DFT results

rhombohedral ordered Sn0.6Ge0.2Si0.2 in R3m, rhombohedral, -3% biaxial (0001) strain at constant perpendicular cell length
functional: DFT (PBE)
remark: doubtful
total energy per atom referenced to zero strain: 21.37 meV per atom

tetragonal Sr2ZrSnO6 in I4/m, tetragonal, +1.6% strain applied along the [001] axis
functional: MACE-MPA-0 (machine-learned potential)
total energy per atom referenced to zero strain: 2.682 meV per atom
σ (uniaxial, tension positive): 3.749 GPa

monoclinic ordered Ge0.125Si0.875 in C2/m, monoclinic, -0.75% isotropic strain within the (010) plane
functional: MACE-MPA-0 (machine-learned potential)
total energy per atom referenced to zero strain: 1.244 meV per atom
average in-plane stress (tensile positive): -1.321 GPa

orthorhombic zinc silicon nitride in Pna2_1, orthorhombic, -1% strain applied along the [001] axis
functional: PET-MAD-S 1.6 (machine-learned potential)
total energy per atom referenced to zero strain: 1.272 meV per atom
σ (uniaxial, tension positive): -3.927 GPa

tetragonal ordered Si0.5Ge0.25Sn0.25 in P-4m2, tetragonal, +0.5% isotropic strain within the (110) plane
functional: DFT (r2SCAN)
total energy per atom referenced to zero strain: 0.459 meV per atom
average in-plane stress (tensile positive): 0.664 GPa

CuAgBr2 in R3m, -2% uniaxial strain along [0001]
functional: DFT (PBEsol)
total energy per atom referenced to zero strain: 1.105 meV per atom
σ (uniaxial, tension positive): -0.715 GPa

zinc blende magnesium sulfide, -0.75% strain applied along the [111] axis
functional: DFT (r2SCAN)
total energy per atom referenced to zero strain: 0.378 meV per atom
σ (uniaxial, tension positive): -0.606 GPa

bcc tantalum, +1.5% biaxial (001) strain at constant perpendicular cell length
functional: PET-OMAD-S (machine-learned potential)
total energy per atom referenced to zero strain: 8.855 meV per atom
average in-plane stress (tensile positive): 5.195 GPa

monoclinic Cd3S2Se in Cm, monoclinic, -2.25% biaxial (100) strain at constant perpendicular cell length
functional: MACE-MPA-0 (machine-learned potential)
total energy per atom referenced to zero strain: 9.229 meV per atom
average in-plane stress (tensile positive): -2.503 GPa

β-lithium sulfate in P2_1/c, monoclinic, -2.25% strain applied along the [010] axis
functional: DFT (r2SCAN)
total energy per atom referenced to zero strain: 1.079 meV per atom
σ (uniaxial, tension positive): -1.273 GPa

4H-tin diselenide in P6_3mc, hexagonal, -3% isotropic strain within the (0001) plane
functional: MACE-MPA-0+D3(BJ) (machine-learned potential)
total energy per atom referenced to zero strain: 18.55 meV per atom
average in-plane stress (tensile positive): -4.050 GPa

wurtzite BeO in P63mc, +1.12% shear strain between [0001] and [11-20]
functional: PET-OMat-S (machine-learned potential)
total energy per atom referenced to zero strain: 0.348 meV per atom
shear stress: 1.393 GPa

monoclinic ordered Sn0.5Ge0.5Se0.5Te0.5 in Pm, monoclinic, +5.4% shear deformation between [100] and [010]
functional: DFT-LDA
total energy per atom referenced to zero strain: 10.64 meV per atom
shear stress: 2.451 GPa

matlockite-type SrFBr in P4/nmm, -3% uniaxial strain along [110]
functional: DFT (PBE)
total energy per atom referenced to zero strain: 3.082 meV per atom
σ (uniaxial, tension positive): -1.431 GPa

zinc blende gallium nitride in F-43m, cubic, +2.4% isotropic strain within the (001) plane
functional: DFT (PBEsol)
total energy per atom referenced to zero strain: 9.858 meV per atom
average in-plane stress (tensile positive): 5.714 GPa

monoclinic V2NbTa2C5 in Cm, monoclinic, +3.6% shear deformation between [100] and [010]
functional: PET-MAD-S 1.6 (machine-learned potential)
total energy per atom referenced to zero strain: 9.139 meV per atom
shear stress: 7.912 GPa

1T-hafnium disulfide, +1.5% isotropic strain within the (0001) plane
functional: MACE-MPA-0+D3(BJ) (machine-learned potential)
total energy per atom referenced to zero strain: 5.326 meV per atom
average in-plane stress (tensile positive): 2.549 GPa

La4Zr3O12 in R-3, -1% biaxial strain in the (0001) plane
functional: MACE-MPA-0 (machine-learned potential)
total energy per atom referenced to zero strain: 2.696 meV per atom
average in-plane stress (tensile positive): -3.052 GPa

beta-K2Hg3Ge2S8, +1.5% strain applied along the [100] axis
functional: CHGNet 0.3.0 (machine-learned potential)
total energy per atom referenced to zero strain: 0.171 meV per atom
σ (uniaxial, tension positive): 0.127 GPa

orthorhombic RuWO5 in Amm2, orthorhombic, -0.75% isotropic strain within the (100) plane
functional: DFT-LDA
remark: doubtful: it includes the strain energy of another functional's geometry
total energy per atom referenced to zero strain: -0.851 meV per atom

tetragonal ordered Ba0.5Sr0.5Bi3 in P4/mmm, tetragonal, -2% strain applied along the [100] axis
functional: PET-OMAD-S (machine-learned potential)
total energy per atom referenced to zero strain: 1.411 meV per atom
σ (uniaxial, tension positive): -0.709 GPa

rhombohedral Li2HfMoO6 in R3, rhombohedral, -0.8% isotropic strain within the (0001) plane
functional: DFT (PBEsol)
total energy per atom referenced to zero strain: 1.509 meV per atom
average in-plane stress (tensile positive): -2.495 GPa

tetragonal MnFeNi6 in P4/mmm, tetragonal, +0.8% isotropic strain within the (001) plane
functional: PET-OMat-S (machine-learned potential)
total energy per atom referenced to zero strain: 0.979 meV per atom
average in-plane stress (tensile positive): 1.729 GPa

tetragonal barium tetrafluorostannate, -2.4% isotropic strain within the (001) plane
functional: PET-OMat-S+D3(BJ) (machine-learned potential)
total energy per atom referenced to zero strain: 4.472 meV per atom
average in-plane stress (tensile positive): -1.756 GPa